Computed values

PET-MAD-S 1.6 (machine-learned potential) run on rock-salt CaO [Fm-3m, no. 225], (1 1 0) slab, 3.4 Å thick film finished: surface energy per unit area = 1.41 J/m2 [measured: CaO (Fm-3m): mean surface energy = 1.31 J/m² (296 K, total surface energy, heat of solution)]